Calculated properties

## cubic GeAs₄S₈ (F4̄3m, no. 216)
hybrid DFT (HSE06) results
computed min. direct gap: 2.07 eV

## trigonal Cd₃Si₂Se₆ (101̄0) (P3̄1c, no. 163)
r2SCAN+rVV10 results
γ_surf: 0.43 J/m2

## orthorhombic VAsO₄ (201) (Cmcm, no. 63)
DFT (r2SCAN) results
γ_surf: 0.39 J/m2

## bilayer Ruddlesden–Popper Ir₂Sr₃O₇ (C2/c, no. 15)
DFT (r2SCAN) results
mean atomic volume: 13.2 Å³/atom

## Sr3As2O (P4/mbm)
r2SCAN+rVV10 results
D_calc: 4.97 g cm⁻³
E_compound − E_competing phases: 40 meV per atom
cohesive energy Ec: 4.30 eV/atom

## Ac3MgIr (Cmcm)
r2SCAN+rVV10 results
mean atomic volume: 37.0 Å³/atom

## 2H-MnBaO₃ (P6₃/mmc, no. 194)
r2SCAN+U results
magnetization M: 0.00 μ_B/atom

## cubic CoVAs (F4̄3m, no. 216)
DFT (r2SCAN) results
magnetization M: 0.33 μ_B/atom